Simulation summary

crystal, space group, system, method, remark, result
NaAg3HfS4, P-43m, "Mg incorporated on the Na sublattice, 1-in-4 replacement", HSE06 hybrid DFT, doubtful: it includes the strain energy of another functional's geometry, substitution energy 2.2 eV
Hf2Rh6C, Fm-3m, "(111) slab, film thickness 4.6 Å", HSE06 hybrid DFT, -, work function 4.9 eV
Pt2Ni12Si7, P-6, "neutral Pt monovacancy (site 1 of 2), 42-site supercell, all Δμ = 0 relative to the elemental phases", r2SCAN+rVV10+SOC, doubtful: it includes the strain energy of another functional's geometry, defect formation energy 1.1 eV
Ta3Pd2, I4/mmm, "Au incorporated on the Pd sublattice, with 25% gold", GGA-PBEsol, -, density of states within about 0.4 eV of the Fermi level 0.705 states/eV per atom
WPtNi, I4mm, "(110) surface, 5.8 Å film", GGA-PBEsol, -, work function 5.0 eV
CaTl3, Pm-3m, "neutral Tl-on-Ca antisite defect, 32-atom simulation cell", DFT-LDA, -, density of states within about 0.4 eV of the Fermi level 0.534 states/eV per atom
CoPt2Cu, I4/mmm, -, EAM (force field), -, elastic constant C44 89.86 GPa; Poisson's ratio (Hill average) 0.374; longitudinal speed of sound in a polycrystal 4.210 km/s; transverse speed of sound in a polycrystal 1.891 km/s; elastic Debye temperature 271.3 K
Sc6Ir5Pt, Cmmm, "neutral Sc-on-Ir antisite defect (site 3 of 3), 36-site supercell, all Δμ = 0 relative to the elemental phases", PET-OMAD-S (machine-learned potential), -, defect formation energy 2.1 eV
Bi2InFeO6, R3, "neutral Bi monovacancy (site 1 of 2), 30-atom simulation cell", WC, -, net spin moment of the cell 12 μB; largest spin moment on one atom 3.856 μB
Y4AlSe2, Cmcm, "(010) slab, film thickness 13.2 Å", r2SCAN+SOC, -, calculated band gap 0.0 eV
CuAlSeTe, I212121, "neutral Se monovacancy, 32-site supercell, all Δμ = 0 relative to the elemental phases", r2SCAN+SOC, doubtful: it includes the strain energy of another functional's geometry, defect formation energy 3.3 eV
VO, P4/nmm, "(100) surface, 9.8 Å film", DFT-LDA, doubtful: it includes the strain energy of another functional's geometry, surface energy 1.2 J/m²
NbW3S2Se6, Imm2, "neutral W vacancy (next to 6 Se), 24-atom cell", optB86b-vdW, -, density of states within about 0.4 eV of the Fermi level 0.468 states/eV per atom
Ti4AuZn, P4/mmm, "W substituting for Ti (next to 8 Ti and 4 Zn), 1 in 16", HSE06 hybrid DFT, -, density of states within about 0.4 eV of the Fermi level 0.512 states/eV per atom
TaNi6In, P4/mmm, "Ag substituting for Ni (next to 2 In, 8 Ni and 2 Ta), 1 in 24", AM05, -, density of states within about 0.4 eV of the Fermi level 0.438 states/eV per atom
In3Te4, R-3m, "Hf substituting for In (site 2 of 2), 1 in 12", r2SCAN meta-GGA, doubtful: it includes the strain energy of another functional's geometry, substitution energy -1.0 eV
PdNi3B2, Fmm2, "neutral Pd-on-Ni antisite defect (site 2 of 2), 36-site supercell, all Δμ = 0 relative to the elemental phases", GGA-PBEsol, -, defect formation energy 0.7 eV
Ga4Se3S, C2/m, "two-dimensional crystal, 3-layer-thick film", r2SCAN+D3(BJ), -, mean distance to the nearest neighbour 2.406 Å; height between the outermost atoms 20.79 Å; mean spacing of the layers 8.001 Å
CoCu2, Fm-3m, "(111) surface, 6.3 Å film", GGA-PBEsol, -, surface energy 1.0 J/m²
AuCuSn3, P-1, "(100) slab, film thickness 7.7 Å", r2SCAN meta-GGA, doubtful, density of states within about 0.2 eV of the Fermi level 0.334 states/eV per atom
MgZrGa6, P4/mmm, -, HSE06 hybrid DFT, -, density of states within about 0.4 eV of the Fermi level 0.311 states/eV per atom
Mg2TaN3, Cmc21, -, GGA-PBEsol, -, calculated smallest direct gap 3.100 eV
Gd2V2O7, P-1, -, mTASK, not the ground state, largest spin moment on one atom 6.784 μB
RbK2P, Fm-3m, "Bi incorporated on the P sublattice, 1-in-8 replacement", r2SCAN+D3(BJ), -, substitution energy -0.4 eV